* Mo₅Ge₃ (No. 140): r²SCAN, harmonic r2SCAN wavenumber of the lowest Γ-point optical phonon (negative when imaginary) 106 cm⁻¹, highest Γ-point phonon frequency without LO-TO splitting (r2SCAN) 326 cm⁻¹, lowest phonon frequency at cell-doubling wave vectors from r2SCAN (negative values denote imaginary modes) 64 cm⁻¹, r²SCAN minimum phonon frequency (negative if imaginary, otherwise set to 0) 0 cm⁻¹, maximum phonon wavenumber at the r2SCAN level 326 cm⁻¹, avg. phonon freq. (DFT, r2SCAN) 185 cm⁻¹
* AcNi2 (P6/mmm): r²SCAN, harmonic r2SCAN wavenumber of the lowest Γ-point optical phonon (negative when imaginary) 95 cm⁻¹, highest Γ-point phonon frequency without LO-TO splitting (r2SCAN) 224 cm⁻¹, lowest phonon frequency at cell-doubling wave vectors from r2SCAN (negative values denote imaginary modes) 56 cm⁻¹, r²SCAN minimum phonon frequency (negative if imaginary, otherwise set to 0) 0 cm⁻¹, maximum phonon wavenumber at the r2SCAN level 226 cm⁻¹, avg. phonon freq. (DFT, r2SCAN) 122 cm⁻¹
* cubic CuSe₂: r²SCAN+rVV10, harmonic r2SCAN wavenumber of the lowest Γ-point optical phonon (negative when imaginary) 84 cm⁻¹, highest Γ-point phonon frequency without LO-TO splitting (r2SCAN) 270 cm⁻¹, lowest phonon frequency at cell-doubling wave vectors from r2SCAN (negative values denote imaginary modes) 56 cm⁻¹, r²SCAN minimum phonon frequency (negative if imaginary, otherwise set to 0) 0 cm⁻¹, maximum phonon wavenumber at the r2SCAN level 270 cm⁻¹, avg. phonon freq. (DFT, r2SCAN) 134 cm⁻¹
* SrGa2As2 (P2/m): r²SCAN, harmonic r2SCAN wavenumber of the lowest Γ-point optical phonon (negative when imaginary) 47 cm⁻¹, highest Γ-point phonon frequency without LO-TO splitting (r2SCAN) 283 cm⁻¹, lowest phonon frequency at cell-doubling wave vectors from r2SCAN (negative values denote imaginary modes) 28 cm⁻¹, r²SCAN minimum phonon frequency (negative if imaginary, otherwise set to 0) 0 cm⁻¹, maximum phonon wavenumber at the r2SCAN level 284 cm⁻¹, avg. phonon freq. (DFT, r2SCAN) 149 cm⁻¹
* AuSc₇Hf₁₆N₁₆ (No. 69): r²SCAN, harmonic r2SCAN wavenumber of the lowest Γ-point optical phonon (negative when imaginary) -82 cm⁻¹, highest Γ-point phonon frequency without LO-TO splitting (r2SCAN) 577 cm⁻¹, lowest phonon frequency at cell-doubling wave vectors from r2SCAN (negative values denote imaginary modes) -81 cm⁻¹, r²SCAN minimum phonon frequency (negative if imaginary, otherwise set to 0) -82 cm⁻¹, maximum phonon wavenumber at the r2SCAN level 582 cm⁻¹
* Sc₃Ti₂N₄ (No. 12): r²SCAN, harmonic r2SCAN wavenumber of the lowest Γ-point optical phonon (negative when imaginary) 203 cm⁻¹, highest Γ-point phonon frequency without LO-TO splitting (r2SCAN) 611 cm⁻¹, lowest phonon frequency at cell-doubling wave vectors from r2SCAN (negative values denote imaginary modes) 113 cm⁻¹, r²SCAN minimum phonon frequency (negative if imaginary, otherwise set to 0) 0 cm⁻¹, maximum phonon wavenumber at the r2SCAN level 620 cm⁻¹, avg. phonon freq. (DFT, r2SCAN) 377 cm⁻¹
* LiTa₁₁Si₂₄ (No. 5), element: Li: r²SCAN, harmonic r2SCAN wavenumber of the lowest Γ-point optical phonon (negative when imaginary) 107 cm⁻¹, highest Γ-point phonon frequency without LO-TO splitting (r2SCAN) 463 cm⁻¹, lowest phonon frequency at cell-doubling wave vectors from r2SCAN (negative values denote imaginary modes) 71 cm⁻¹, r²SCAN minimum phonon frequency (negative if imaginary, otherwise set to 0) 0 cm⁻¹, maximum phonon wavenumber at the r2SCAN level 463 cm⁻¹, avg. phonon freq. (DFT, r2SCAN) 259 cm⁻¹
* V₃SiN (No. 63): r²SCAN, harmonic r2SCAN wavenumber of the lowest Γ-point optical phonon (negative when imaginary) 151 cm⁻¹, highest Γ-point phonon frequency without LO-TO splitting (r2SCAN) 639 cm⁻¹, lowest phonon frequency at cell-doubling wave vectors from r2SCAN (negative values denote imaginary modes) 27 cm⁻¹, maximum phonon wavenumber at the r2SCAN level 649 cm⁻¹
* Ba₃Cr₂S₆ (No. 167): harmonic phonons (r²SCAN, with PBEsol+U's Born charges) r2SCAN wavenumber of the lowest Γ-point optical phonon (negative when imaginary) 61 cm⁻¹, highest Γ-point phonon frequency without LO-TO splitting (r2SCAN) 325 cm⁻¹, lowest phonon frequency at cell-doubling wave vectors from r2SCAN (negative values denote imaginary modes) 45 cm⁻¹, r²SCAN minimum phonon frequency (negative if imaginary, otherwise set to 0) 0 cm⁻¹, maximum phonon wavenumber at the r2SCAN level 330 cm⁻¹, avg. phonon freq. (DFT, r2SCAN) 182 cm⁻¹
* V2GaN (P63/mmc): r²SCAN, harmonic r2SCAN wavenumber of the lowest Γ-point optical phonon (negative when imaginary) 86 cm⁻¹, highest Γ-point phonon frequency without LO-TO splitting (r2SCAN) 599 cm⁻¹, lowest phonon frequency at cell-doubling wave vectors from r2SCAN (negative values denote imaginary modes) 52 cm⁻¹, r²SCAN minimum phonon frequency (negative if imaginary, otherwise set to 0) 0 cm⁻¹, maximum phonon wavenumber at the r2SCAN level 641 cm⁻¹, avg. phonon freq. (DFT, r2SCAN) 300 cm⁻¹
* AgSn2Sb3 (Cc): r²SCAN+rVV10, harmonic r2SCAN wavenumber of the lowest Γ-point optical phonon (negative when imaginary) 27 cm⁻¹, highest Γ-point phonon frequency without LO-TO splitting (r2SCAN) 187 cm⁻¹, lowest phonon frequency at cell-doubling wave vectors from r2SCAN (negative values denote imaginary modes) 24 cm⁻¹, r²SCAN minimum phonon frequency (negative if imaginary, otherwise set to 0) 0 cm⁻¹, maximum phonon wavenumber at the r2SCAN level 189 cm⁻¹, avg. phonon freq. (DFT, r2SCAN) 114 cm⁻¹
* KCu₂VSe₄ (No. 40): r²SCAN, harmonic r2SCAN wavenumber of the lowest Γ-point optical phonon (negative when imaginary) 30 cm⁻¹, highest Γ-point phonon frequency without LO-TO splitting (r2SCAN) 379 cm⁻¹, lowest phonon frequency at cell-doubling wave vectors from r2SCAN (negative values denote imaginary modes) 10 cm⁻¹, r²SCAN minimum phonon frequency (negative if imaginary, otherwise set to 0) 0 cm⁻¹, maximum phonon wavenumber at the r2SCAN level 382 cm⁻¹, avg. phonon freq. (DFT, r2SCAN) 157 cm⁻¹